First-principles data

Q: What does DFT (r2SCAN) give for the (110) AlOs surface (space group Pm-3m) (slab thickness = 10.6 Å)?
A: The mean distance to the nearest neighbour is 2.582 Å, the distance between the film's outermost nuclei is 8.552 Å and the shortest distance between two atoms is 2.570 Å.